- Cs<sub>2</sub>PtH<sub>4</sub>(100) slab (space group P4<sub>2</sub>/mnm), 6.1 Å thick: GGA-PBEsol electron affinity 1.2 eV
- Mg<sub>5</sub>Pt<sub>2</sub> (space group C2/c): r2SCAN+D3(BJ)+SOC (remark: doubtful: it includes the strain energy of another functional's geometry) E<sub>f</sub> -0.6 eV per atom
- CaAg<sub>2</sub>Zn<sub>9</sub> (space group C2/m), point defect V<sub>Zn</sub>[0] (site 3 of 3), supercell size: 36 atoms, reference: pure elements: HSE (remark: doubtful: it includes the strain energy of another functional's geometry) energy of formation 0.1 eV
- L12 titanium trialuminide, point defect Pb<sub>Ti</sub>, substitution level 1/8: GGA-PBEsol density of states within about 0.4 eV of the Fermi energy 0.573 states/eV per atom
- BeSnPAs (space group I2<sub>1</sub>2<sub>1</sub>2<sub>1</sub>), point defect Nb<sub>Sn</sub>, substitution level 1/8: r²SCAN a-axis lattice constant 5.497 Å, lattice constant b 5.502 Å, c lattice constant 11.08 Å, mean dopant–neighbour distance over the 4 closest atoms 2.485 Å, relative variation of the volume per atom -0.405 %
- cubic Hf3N4 (space group I-43d), neutral H interstitial, 28-atom cell, N-rich: LDA (remark: doubtful: it includes the strain energy of another functional's geometry) energy of formation 1.8 eV
- Zr<sub>2</sub>NiCu(100) slab (space group P2<sub>1</sub>/m), 9.9 Å thick: GGA-PBEsol WF 4.0 eV
- Hf<sub>3</sub>TiS<sub>4</sub>Se<sub>4</sub> (space group Pm), nanosheet, 1-layer: LDA calculated minimum direct band gap 0.298 eV
- CaLa<sub>6</sub>Te<sub>8</sub> (space group I4/mmm), point defect Ca<sub>i</sub>[0], supercell size: 30 atoms, reference: pure elements: r2SCAN+SOC (remark: doubtful: it includes the strain energy of another functional's geometry) energy of formation -1.3 eV
- tetragonal RbSrCl2Br (100) (space group P4/mbm, no. 127), 7.6 Å thin film: HSE calculated minimum direct band gap 5.837 eV
- scheelite lutetium orthoniobate: MACE-MPA-0 (machine-learned potential) softest optical mode frequency at q = 0 (negative if unstable) 101.7 cm^-1
- InNiSb (space group F-43m), neutral Sb vacancy, 24-atom cell, from the pure elements: r2SCAN+rVV10 (remark: doubtful) energy of formation 1.6 eV
- tetragonal bismuth(III) oxychloride, point defect V<sub>O</sub>[0], supercell size: 24 atoms, reference: pure elements: LDA energy of formation 4.2 eV
- La<sub>8</sub>As<sub>4</sub>PSe<sub>3</sub> (space group R-3m), point defect Y<sub>La</sub> (next to 3 As and 3 Se), substitution level 1/16: PET-OMAD-S (machine-learned potential) energy of substitution 0.0 eV
- Cs2Ag2HfSe4 (space group C222), Ti substituting for Hf, 1 in 4: PET-OMat-S (machine-learned potential) energy of substitution 0.5 eV
- MoPd<sub>12</sub>Sn<sub>3</sub> (space group P4/mmm): r²SCAN a-axis lattice constant 3.975 Å, c lattice constant 15.94 Å
- HfW<sub>2</sub>RuO<sub>8</sub>(010) slab (space group Cmm2), 3.4 Å thick: GGA-PBEsol calculated bandgap 0.0 eV
- LiFeSi2O6 (space group C2/c): r2SCAN+rVV10 (remark: not the ground state) calculated bandgap 1.9 eV
- ordered MgSe<sub>0.25</sub>Te<sub>0.75</sub> (space group Amm2): GGA-PBEsol Debye temperature from elastic constants 194.7 K
- B8PAs6Sb (space group Cm), neutral As vacancy (site 4 of 6), 32-atom cell: r2SCAN+D3(BJ)-ATM net spin magnetization integrated over the cell 1 Bohr magnetons, highest spin moment of any atom 0.235 Bohr magnetons
- BaPt<sub>4</sub>Si<sub>4</sub>(100) slab (space group I4/m), 4.2 Å thick: GGA-PBEsol WF 4.6 eV
- IrNiAg5 (space group Cm): r²SCAN D<sub>calc</sub> 11.90 g/cc, mean nearest-neighbor separation 2.721 Å, a-axis lattice constant 9.500 Å, lattice constant b 2.737 Å, c lattice constant 8.513 Å, conventional-cell β 95.11 deg
- GaAl<sub>4</sub>As<sub>2</sub>Sb<sub>3</sub> (space group I-4m2), point defect Ge<sub>Ga</sub>, substitution level 1/5: HSE calculated widest gap in the density of states around E<sub>F</sub> 1.078 eV, calculated electronic gap between occupied and empty levels 0.000 eV
- Ca2RuAlO6 (space group Fm-3m): HSE (remark: not the ground state) E<sub>f</sub> -2.4 eV per atom